With DFT-PBEsol, we obtain for a (100) slab of Fr₂NbSeBr₅ [I4mm] (slab thickness = 3.8 Å) a specific surface energy of 0.11 J m-2.
With MACE-MPA-0 (machine-learned potential), we obtain for a (110) slab of NbW₅Mo₄ [P4/mmm] (slab thickness = 8.9 Å) a specific surface energy of 3.03 J m-2.
Calculations on a (100) slab of Cu₃In [I4/mmm] (slab thickness = 5.7 Å) with BEEF-vdW (remark: doubtful: it includes the strain energy of another functional's geometry) yield a specific surface energy of 1.03 J m-2.
Calculations on the (010) surface of La2PtSi2 [C2/m] (8.6 Å film) with DFT-PBEsol yield a specific surface energy of 1.40 J m-2.